Calculated properties

zinc bismuth oxide (ZnBi2O6) (P-31m), (11-20) slab, 8.2 Å film by HSE06 -> calculated E_g (direct) 2.287 eV; vs observed: bulk ZnBi2O6 (P42/mnm): optical gap 1.53 eV (diffuse reflectance)